DFT results

[DFT (r2SCAN)] wurtzite BeO in P6_3mc, ε_biax = +1.5% in the (11-20) plane: out-of-plane strain ε⊥ for the (11-20) orientation = -0.627 %
[DFT (r2SCAN)] rubidium lanthanum tin bromide (RbLaSnBr6) in P312, ε_biax = +2% in the (11-20) plane: out-of-plane strain ε⊥ for the (11-20) orientation = -2.211 %
[DFT (r2SCAN)] 2H-SiC in P6_3mc, ε_biax = +1.5% in the (11-20) plane: out-of-plane strain ε⊥ for the (11-20) orientation = -0.383 %
[DFT (r2SCAN)] BaCaAg2As2 in P-3m1, +1% biaxial strain in the (11-20) plane: out-of-plane strain ε⊥ for the (11-20) orientation = -0.575 %
[DFT (r2SCAN)] SrNiAuCd intermetallic in R3m, ε_biax = +3% in the (11-20) plane: out-of-plane strain ε⊥ for the (11-20) orientation = -2.687 %
[hybrid DFT (HSE06)] Ca4N2ClI in R-3m, -1.2% biaxial strain in the (11-20) plane: out-of-plane strain ε⊥ for the (11-20) orientation = 0.606 %
[DFT (r2SCAN)] zirconium selenide (Zr2Se) in P6_3/mmc, ε_biax = +0.5% in the (11-20) plane: out-of-plane strain ε⊥ for the (11-20) orientation = -0.457 %
[DFT (r2SCAN)] AlB2N3 in P3m1, ε_biax = -1% in the (11-20) plane: out-of-plane strain ε⊥ for the (11-20) orientation = 0.474 %
[DFT (r2SCAN)] copper zinc arsenide (CuZnAs) in P6_3mc, ε_biax = +1.6% in the (11-20) plane: out-of-plane strain ε⊥ for the (11-20) orientation = -1.303 %
[DFT (r2SCAN)] tin silicide (Sn7Si) in R3m, ε_biax = -0.75% in the (11-20) plane: out-of-plane strain ε⊥ for the (11-20) orientation = 0.462 %
[DFT (r2SCAN)] 2H-AgAlO2, ε_biax = -1.5% in the (11-20) plane: out-of-plane strain ε⊥ for the (11-20) orientation = 0.809 %
[hybrid DFT (HSE06)] indium aluminum antimonide (InAl3Sb4) in P3m1, ε_biax = +1% in the (11-20) plane: out-of-plane strain ε⊥ for the (11-20) orientation = -0.598 %